Within r²SCAN, Ru2ZrGe [No. 225] is found to have an electrons per atom (filled shells, Ru 4d) of 7.5, a band centre from the valence band top (filled shells, Ru 4d) of -3.09 eV, an electrons per atom (filled shells, Zr 4d) of 3.0, a band centre from the valence band top (filled shells, Zr 4d) of -3.67 eV, an electrons per atom (filled shells, Ge 4s) of 1.3 and a band centre from the valence band top (filled shells, Ge 4s) of -10.27 eV.

Within r2SCAN+rVV10, FrZnSbTe3 [No. 63] is found to have an interband ε2 (0.5 eV) of 17, an interband ε2 (0.75 eV) of 10, an interband ε2 (1 eV) of 6.6, an interband ε2 (1.25 eV) of 2.0, an interband ε2 (1.5 eV) of 8.0 and an interband ε2 (2 eV) of 4.5.

Cr5B3 [No. 140] was studied in r²SCAN, where its reflectance (450 nm) equals 53 %, its reflectance (550 nm) equals 51 %, its reflectance (633 nm) equals 52 % and its reflectance (650 nm) equals 53 %.

Within r²SCAN, CaLaAu3 [No. 63] (remark: metallic, and in good metals electrons carry most of the heat) is found to have a bulk over shear modulus of 5.07, a longitudinal sound speed of 2.87 km/s, a transverse sound speed of 1.13 km/s, a mean sound speed of 1.28 km/s, a Debye temperature of 131 K and a minimum lattice thermal conductivity of 0.34 W/(m K).

Cs2TmTe3O12 [No. 166] was studied in r²SCAN (remark: 4f levels left out), where its calculated band gap equals 0.00 eV.

Within HSE, HfH2Se [No. 160] is found to have a calculated least direct gap of 1.32 eV, a calculated band gap with spin-orbit coupling of 1.02 eV and a calculated least direct gap with spin-orbit coupling of 1.26 eV.

Within r²SCAN, V8Co [No. 139] is found to have a volume of 12.8 Å³ per atom.

C22H40N10O8 [No. 2] was studied in r2SCAN+rVV10, where its mean electron mass equals 9.90 electron masses.